compound  symmetry  case  theory  remark  result
La on Mo's site in a stack of amorphous Al2O3 between Mo(110) electrodes  -  0.8 Å from the electrode's outer plane at interface 1, at a site bonded to 3 Al + 10 Mo, 8.9×10¹³ per cm²  LAK  one site in one model; includes a wider rearrangement of the stack; not checked against measurements  formation energy at the electrode's Fermi level (against double hcp La and bcc Mo) 1.02 eV
one He atom on free-standing pristine monolayer 1H-MoS2  -  -  transition-state theory on RPBE-D3(0) on r²SCAN+rVV10 geometries  not checked against measurements; rough, by a factor of ten or more; no tunnelling  per-pore rate of crossing the membrane barrier as log₁₀(r/s⁻¹), from the free gas at 25 °C and 1 bar -87.6; per-pore rate of crossing the membrane barrier as log₁₀(r/s⁻¹), from the free gas at 400 °C and 1 bar -35.1
second TS of aqueous Si–O bond scission by the H3PO4/H3O⁺ pair in Si(OSiH3)2(OH)-OSiH3 (a molecular model of SiO2)  -  3 further explicit waters, etchant at 1 mol/L, its parts already together, associative path; at this point: H transfer  B3LYP-D4/C-PCM  -  Si-O bond distance (bond to the leaving group) 1.641 Å; abs(ν_imag) 552 cm⁻¹
XeF2(ads) on surface-fluorinated α-phase Al2O3(0001) with 15.3 bridging F per 100 Å²  -  molecular adsorbate, areal density 0.73 nm⁻²  RPBE-D3//r²SCAN+rVV10  not checked against measurements  adsorption energy E_ads (negative = exothermic) -0.22 eV
CuAl2 intermetallic  I4/mcm  freestanding 1.87 nm (101) film, 30 atomic planes, Al termination top and bottom, bulk-truncated d_12(Al–Cu) = 0.34 Å, 300 K, I ∥ [010]  PBEsol on rescaled r²SCAN geometries  not checked against measurements  ballistic conductance per unit width 14.9 G₀/nm; area-specific ballistic conductance G_bal/A 0.617 ×10¹⁵ S/m²; ballistic conductance per unit area relative to bulk 0.647; electrical conductivity normalized to the bulk value for the same constant relaxation time 0.413
zinc-blende GeSi  -  vanadium substituting for Ge, ordered cell, defect charge -1, 2S = 2  HSE  from a small supercell, whose images affect the defect strongly  V self-force constant (same in all directions) 12.2 eV/Å²
aqueous reaction In(OH)2(H2O)-OSi(OH)3 + F⁻ (In–O cleavage, In silicate cluster model)  -  extra explicit waters: 3, etchant: 1 M, path: new group binds to the metal first  r²SCAN-D4/SMD//B3LYP-D4  this method missed its lab check; the change with temperature is unreliable; the metal has fewer neighbors than in many solids, so may react far more easily than its film; the metal may hold too few waters; ωB97M-V's barriers on metals are below measured ones; forms with a further bridge, which can be much lower, were left out  log₁₀(k_TST/s⁻¹) per bond (80 °C, [etchant] = 1 M) 7.6
interstitial O in amorphous In-Zn oxide (In:Zn = 2:1)  -  at a site where it rests at charge 0 as a peroxide ion, with O bonded to In at 2.11 Å, In at 2.23 Å, and O bonded to Zn at 1.97 Å, In at 2.20 Å  HISS  a learned potential made the glass; not checked against measurements, and a related check on crystals missed; one site in one model  transition level (0/−2) below E_c 0.69 eV; transition level (0/−2) above E_v 2.17 eV
cadmium selenide CdSe  P6_3mc  cobalt on a cadmium site at an I2-type (0001) stacking fault, charge state 0  PBEsol on r²SCAN geometries  not checked against measurements  segregation energy at the site closest to the fault plane (negative = bound) -0.023 eV
tetragonal (P42/nmc) ZrO2 with Ca on 6.25% of the cation sites and compensating vacancies on 3.12% of the O sites  -  clamped to the polar phase's (111) plane at +2% biaxial strain, in its own lowest orientation, one quasi-random Zr30Ca2O62 cell  r²SCAN  not checked against measurements; the tetragonal cell is distorted, and is tetragonal only on average  calculated energy band gap (counting any defect levels) 4.40 eV
atomic nitrogen adsorbed as a layer on Co/Si-terminated CoSi(100)  -  simulation cell of 1.17 nm² in the surface plane  rev-vdW-DF2  -  Φ at 0.9 adsorbates per nm² 4.89 eV; mean Bader partial charge summed over each adsorbate, at 0.9 adsorbates per square nanometer -1.89 e; Φ at 3.4 adsorbates per nm² 5.11 eV; mean Bader partial charge summed over each adsorbate, at 3.4 adsorbates per square nanometer -1.87 e
bare CoSi2(111), ending in a Si-Co-Si trilayer  -  reaction BuSH → SBu* + H* (by S-H scission; BuSH = butanethiol), 1.10 nm² cell  r²SCAN+rVV10  -  Bader charge of the reacting S atom at the transition state -0.40 e; Bader charge of the reacting H atom at the transition state 0.07 e